Calculated properties

Zr2Mo2CrC5 in R3m, under uniaxial strain of +2% in the [0001] direction / HSE06 hybrid DFT / magnetic moment: 0.2 μB per atom